Simulation summary

At the r2SCAN level, Ho5Zr3Ni16As12 in P-62m shows a normalized first moment of the occupied As 4s projected density of states about E_F of -12.46 eV, a per-atom electron population of the occupied As(4p) states of 3.9 and a normalized first moment of the occupied As 4p projected density of states about E_F of -4.74 eV. At the r²SCAN+rVV10 level, Tl2La2PaS6 in C2/m shows an electron effective mass of 3.30 m_e. At the r2SCAN level, CaSc5S6 in C2/m shows a nearest-neighbour Sc–S distance of 2.59 Å and a nearest-neighbour Ca–S distance of 2.69 Å. According to r2SCAN, RbFeVSe3 in P2_1/m has a mean Rb Bader volume of 27.7 Å³, a mean Fe Bader volume of 12.7 Å³, a mean V Bader volume of 10.8 Å³ and a mean Se Bader volume of 31.8 Å³. According to r²SCAN+rVV10, orthorhombic silicon diphosphide in Pnma has a per-atom electron population of the occupied Si(3p) states of 2.5, a per-atom electron population of the occupied P(3p) states of 3.5 and a DOS-weighted average of E − E_VBM over occupied P 3p states of -3.25 eV. According to r2SCAN, Y2Pt4AuSi3 in P-4m2 has an interband imaginary permittivity ε″ at 0.5 eV of 69, an interband imaginary permittivity ε″ at 0.75 eV of 38, an interband imaginary permittivity ε″ at 1 eV of 26, an interband imaginary permittivity ε″ at 1.25 eV of 22, an interband imaginary permittivity ε″ at 1.5 eV of 19 and an interband imaginary permittivity ε″ at 2 eV of 9.4. According to r2SCAN, Ra4PbO5 in I4 has a ΔE_f of -2.3 eV per atom. According to r2SCAN, AgAu5Sn in C2/c has a mean Ag Bader volume of 17.2 Å³, a mean Au Bader volume of 19.5 Å³ and a mean Sn Bader volume of 17.4 Å³.